First-principles data

| Compound | Space group | Method | Bulk modulus K [GPa] |
|---|---|---|---|
| CrYC₂ | #194 | r²SCAN | 158 |